Simulation summary

the W$_2$MoSi$_6$ (001) surface (C222, no. 21) (19.8 Å slab) was studied in PET-OMAD-S (machine-learned potential), where its surface energy equals 1.9 J/m².
the rock salt ZnO (001) surface (Fm$\bar{3}$m, no. 225) (10.8 Å slab) was studied in rigid-ion Morse (force field), where its surface energy equals 1.0 J/m².
the zinc blende AlAs (110) surface (8.1 Å slab) was studied in SevenNet-0 (machine-learned potential), where its surface energy equals 0.6 J/m².
Within SevenNet-0 (machine-learned potential), the MnSnGe (100) surface (P4/nmm, no. 129) (6.5 Å slab) (remark: not the ground state) is found to have a surface energy of 0.5 J/m².
The (010) surface of TiSnO4 (Cmmm) (10.1 Å film) was studied in DFT-LDA, where its surface energy equals 1.1 J/m².
The (001) facet of osbornite (TiN) (10.5 Å slab) was studied in DFT (PBEsol), where its surface energy equals 1.5 J/m².
the In$_4$GaP$_5$ (11$\bar{2}$0) surface (R3m, no. 160) (6.1 Å slab) was studied in DFT (PBE) (remark: doubtful: it includes the strain energy of another functional's geometry), where its surface energy equals 0.6 J/m².
Within r2SCAN meta-GGA, the RuCoNiAl (110) surface (F$\bar{4}$3m, no. 216) (4.1 Å slab) (remark: doubtful: it includes the strain energy of another functional's geometry) is found to have a surface energy of 2.1 J/m².
Within DFT-LDA, the (001) surface of RbF (Fm-3m) (13.7 Å film) is found to have a surface energy of 0.2 J/m².
Within DFT (PBE), the (10-10) surface of Ta2VC3 (P-3m1) (8.1 Å film) is found to have a surface energy of 3.2 J/m².
Within LDA+U, the HfTiO$_4$ (001) surface (P2$_1$, no. 4) (5.1 Å slab) (remark: doubtful: it includes the strain energy of another functional's geometry) is found to have a surface energy of 2.9 J/m².
the beta-BaZn$_2$As$_2$ (101) surface (3.9 Å slab) was studied in r2SCAN meta-GGA (remark: doubtful: it includes the strain energy of another functional's geometry), where its surface energy equals 0.6 J/m².
Within DFT (PBEsol), the AlBN$_2$ (010) surface (Pmc2$_1$, no. 26) (15.0 Å slab) is found to have a surface energy of 2.9 J/m².
the TiSi2-type TiGe$_2$ (010) surface (10.7 Å slab) was studied in MACE-MPA-0 (machine-learned potential), where its surface energy equals 1.4 J/m².
Within PET-OMat-S (machine-learned potential), the Sc$_3$Ga$_2$N$_5$ (001) surface (C2/m, no. 12) (9.8 Å slab) is found to have a surface energy of 1.7 J/m².
the AlCu (10$\bar{1}$0) surface (R$\bar{3}$m, no. 166) (5.6 Å slab) was studied in PBE+rVV10L (remark: doubtful: it includes the strain energy of another functional's geometry), where its surface energy equals 1.3 J/m².
Within DFT-LDA, the thortveitite-type In$_2$Ge$_2$O$_7$ (110) surface (C2/m, no. 12) (16.0 Å slab) (remark: doubtful: it includes the strain energy of another functional's geometry) is found to have a surface energy of 1.3 J/m².
Within PET-OMAD-S (machine-learned potential), the TiTaSi$_4$ (100) surface (C2/m, no. 12) (13.6 Å slab) is found to have a surface energy of 1.5 J/m².
Within vdW-DF-cx, the In$_4$AlP$_2$As$_3$ (100) surface (I$\bar{4}$m2, no. 119) (6.3 Å slab) (remark: doubtful: it includes the strain energy of another functional's geometry) is found to have a surface energy of 0.8 J/m².
Within PET-OMat-S (machine-learned potential), the TiMnZnPb (110) surface (Pmm2, no. 25) (7.1 Å slab) is found to have a surface energy of 0.6 J/m².
Within MS2, the NaAlGe (100) surface (P4/nmm, no. 129) (4.2 Å slab) (remark: doubtful: it includes the strain energy of another functional's geometry) is found to have a surface energy of 0.6 J/m².
Within revTPSS, the BaSrCuO$_2$Br (11$\bar{2}$0) surface (R3m, no. 160) (8.2 Å slab) (remark: doubtful: it includes the strain energy of another functional's geometry) is found to have a surface energy of 0.5 J/m².
the PdNiGe (100) surface (P4/nmm, no. 129) (9.0 Å slab) was studied in PET-OMat-S (machine-learned potential), where its surface energy equals 1.4 J/m².
the TaNbC$_2$ (11$\bar{2}$0) surface (P$\bar{6}$m2, no. 187) (4.5 Å slab) was studied in DFT (PBE) (remark: doubtful: it includes the strain energy of another functional's geometry), where its surface energy equals 2.7 J/m².
the zinc blende MgO (110) surface (9.8 Å slab) was studied in rigid-ion Morse (force field), where its surface energy equals 1.3 J/m². In the lab, MgO (Fm-3m) shows a mean surface energy of 1 J/m² (298 K).
the CrVP$_2$ (010) surface (Imm2, no. 44) (6.3 Å slab) was studied in CHGNet 0.3.0 (machine-learned potential), where its surface energy equals 1.6 J/m².
the SnSiO$_4$ (100) surface (P$\bar{4}$2$_1$m, no. 113) (6.8 Å slab) was studied in DFT-LDA (remark: doubtful: it includes the strain energy of another functional's geometry), where its surface energy equals 1.5 J/m².
Within DFT (PBEsol), the RhAuPb$_4$ (100) surface (I422, no. 97) (10.7 Å slab) (remark: doubtful: it includes the strain energy of another functional's geometry) is found to have a surface energy of 0.5 J/m².
Within r2SCAN meta-GGA, the (11-20) surface of CoSe (P63/mmc) (3.5 Å film) (remark: doubtful: it includes the strain energy of another functional's geometry) is found to have a surface energy of 0.1 J/m².
the bcc Fe (110) surface (Im$\bar{3}$m, no. 229) (12.0 Å slab) was studied in CHGNet 0.3.0 (machine-learned potential), where its surface energy equals 1.2 J/m². Measurements on Fe (Im-3m) find a mean surface energy of 2.1 J/m² (generally measured just below the melting point).
the Ta$_3$Cu (111) surface (Pm$\bar{3}$m, no. 221) (4.6 Å slab) was studied in ADP (force field), where its surface energy equals 2.2 J/m².
the Ti$_4$CN$_3$ (11$\bar{2}$0) surface (R$\bar{3}$m, no. 166) (6.0 Å slab) was studied in PET-OMat-S (machine-learned potential), where its surface energy equals 2.8 J/m².